First-principles data

With r2SCAN meta-GGA, we obtain for an O atom (bonded to 4 Zn; 2.94 Å from the defect) at an O vacancy (charge 0; the missing O was bonded to 2 In and 2 Zn; nearest metals In at 1.7 Å, Zn at 2.1 Å, Zn at 2.4 Å, In at 2.6 Å and Zn at 3.2 Å) in amorphous InZnO_x (In/Zn = 1/2) (remark: such values missed their lab check; a learned potential made the glass; it may ionize in a larger cell) a C_Q(¹⁷O) of 2.33 MHz and an asymmetry parameter η of the electric field gradient tensor of 0.80.

With r2SCAN meta-GGA, we obtain for an O atom (bonded to 3 Ga at 1.83 to 1.95 Å) (the highest in coupling of 3 such) in amorphous In-Ga oxide (In:Ga = 1:5) (defect-free, quenched sample 7) (remark: such values missed their lab check; a learned potential made the glass; the sign means little, as η is near 1) a C_Q(¹⁷O) of 5.67 MHz and an asymmetry parameter η of the electric field gradient tensor of 0.91.

With LAK on r2SCAN geometries, we obtain for an O atom (bonded to 1 In and 2 Ga; 3.21 Å from the defect) at an O vacancy (charge +2; the missing O was bonded to 2 Ga and 1 Zn; nearest metals Ga at 2.0 Å, Zn at 2.1 Å, Zn at 2.7 Å, Ga at 3.2 Å and Ga at 3.2 Å) in non-crystalline In–Ga–Zn oxide with [In]:[Ga]:[Zn] = 2:3:1 (remark: such values missed their lab check; a learned potential made the glass; includes a lasting rearrangement of the glass) a C_Q(¹⁷O) of 5.41 MHz.

Calculations on an O atom (bonded to 3 Zn; 3.28 Å from the defect) at interstitial H (charge +1; as a hydroxyl; nearest metals Ga at 2.4 Å, Zn at 2.4 Å, Zn at 2.5 Å, Ga at 2.6 Å and Zn at 2.7 Å) in amorphous Ga-Zn oxide (Ga:Zn = 1:5) with LAK on r2SCAN geometries (remark: such values missed their lab check; a learned potential made the glass) yield a C_Q(¹⁷O) of 3.10 MHz.

With r2SCAN meta-GGA, we obtain for an O atom (bonded to 3 In; 2.66 Å from the defect) at an O vacancy holding two H (charge 0; as two H on metals; the missing O was bonded to 1 In, 1 Ga and 1 Zn; nearest metals Ga at 1.7 Å, Zn at 2.1 Å, In at 2.2 Å, Zn at 3.4 Å and Ga at 3.5 Å) in non-crystalline In–Ga–Zn oxide with [In]:[Ga]:[Zn] = 2:1:2 (remark: such values missed their lab check; a learned potential made the glass) a C_Q(¹⁷O) of 6.06 MHz and an asymmetry parameter η of the electric field gradient tensor of 0.49.

Calculations on an O atom (bonded to 1 Ga and 2 Zn at 1.80 to 1.95 Å) in non-crystalline In–Ga–Zn oxide with [In]:[Ga]:[Zn] = 3:2:1 (undefected host, quenched structure no. 6) with HSE06 on r2SCAN geometries (remark: such values missed their lab check; a learned potential made the glass; the sign means little, as η is near 1) yield a C_Q(¹⁷O) of -4.35 MHz.

Calculations on an O atom (bonded to 4 Zn at 1.95 to 2.06 Å) in amorphous GaZnO_x (Ga/Zn = 1/1) (undefected host, quenched structure no. 7) with r2SCAN meta-GGA (remark: such values missed their lab check; a learned potential made the glass) yield a C_Q(¹⁷O) of -1.40 MHz and an asymmetry parameter η of the electric field gradient tensor of 0.84.

With HSE06 on r2SCAN geometries, we obtain for an O atom (bonded to 4 In at 2.16 to 2.23 Å) (the higher in coupling of 2 such) in amorphous In2O3 (defect-free, quenched sample 7) (remark: such values missed their lab check; a learned potential made the glass; the sign means little, as η is near 1) a C_Q(¹⁷O) of 1.83 MHz.

Calculations on an O atom (bonded to 1 Ga and 2 Zn at 1.80 to 1.92 Å) in amorphous In-Ga-Zn oxide (In:Ga:Zn = 1:3:6) (defect-free, quenched sample 6) with r2SCAN meta-GGA (remark: such values missed their lab check; a learned potential made the glass) yield a C_Q(¹⁷O) of 5.16 MHz and an asymmetry parameter η of the electric field gradient tensor of 0.69.

With r2SCAN meta-GGA, we obtain for an O atom (bonded to 2 In and 1 Ga at 1.83 to 2.29 Å) in amorphous In-Ga-Zn oxide (In:Ga:Zn = 1:1:2) (defect-free, quenched sample 8) (remark: such values missed their lab check; a learned potential made the glass) a C_Q(¹⁷O) of 4.78 MHz and an asymmetry parameter η of the electric field gradient tensor of 0.56.

Calculations on an O atom (bonded to 3 Ga at 1.89 to 2.04 Å) in amorphous Ga-Zn oxide (Ga:Zn = 5:1) (defect-free, quenched sample 7) with HSE06 on r2SCAN geometries (remark: such values missed their lab check; a learned potential made the glass) yield a C_Q(¹⁷O) of 6.37 MHz.

With HSE06 on r2SCAN geometries, we obtain for an O atom (bonded to 1 In and 2 Ga at 1.85 to 2.18 Å) in amorphous InGaO_x (In/Ga = 1/2) (undefected host, quenched structure no. 6) (remark: such values missed their lab check; a learned potential made the glass) a C_Q(¹⁷O) of 4.43 MHz.